Computed values

At the r2SCAN level, ScAlCO [R-3m, #166] shows a bulk modulus of 185 GPa. At the PBE level, L12 TiNi3 [Pm-3m, #221] shows a density of 7.90 g/cm³, an energy above competing phases of 16 meV/atom, a cohesive energy of 5.36 eV/atom and a states at Fermi level of 0.24 per eV per atom. At the r2SCAN level, LaRhSi2As [I4mm] shows a density of 6.59 g/cm³, a cohesive energy of 5.20 eV/atom and a states at Fermi level of 0.292 per eV per atom. At the r2SCAN level, Si3O5(O2) [P1, #1] shows a density of 2.45 g/cm³ and a cohesive energy of 5.93 eV/atom. At the RPBE level, the (100) surface of Ti3ZnC [Pm-3m] shows an adsorption energy of H by RPBE of -0.87 eV, an adsorption energy of CH3 by RPBE of 0.27 eV and an adsorption energy of H less that of CH3 by RPBE of -1.13 eV. At the PBE level, a (010) slab of La7Ac2In3N3 [Cmmm, #65] shows a work function of 2.31 eV. According to r2SCAN+rVV10, Sn2TeO7 [P-1, #2] has a volume of 11.7 Å³ per atom. According to r2SCAN, MgCu [Pm-3m, #221] has a calculated band gap of 0.00 eV. According to r2SCAN+rVV10, rhombohedral perovskite BiAlO3 has a density-of-states mass of the electrons of 0.82 mₑ, an electron mass in the lightest direction of 0.37 mₑ, an electron mass in the heaviest direction of 0.40 mₑ, an electrons' distance to the next band at their edge of 1.98 eV, a density-of-states mass of the holes of 7.25 mₑ and a hole mass in the lightest direction of 2.23 mₑ. At the LDA (rigid bands) level, H|Si2|H at +0.5% strain with 8×10¹² electrons per cm² shows a Stark shift of the gap of -5 meV, a gate voltage of 1.36 V and a capacitance-equivalent thickness of 1.72 nm. At the PBE level, the (011) surface of CaSb2 [P21/m] shows a surface energy of 0.40 J/m². At the r2SCAN level, ordered Ba0.5Ca0.5O [Pnma, #62] shows a net moment of 0.00 μB per atom.